1. a Si vacancy near the interface of SiO2 on Si(111), 0.9 Å into the Si from interface 1, at a site bonded to 1 O + 3 Si: HISS (remark: one site in one model; shallow levels aren't counted; probably a metastable form) equilibrium charge state at EF = EC in Si -1 e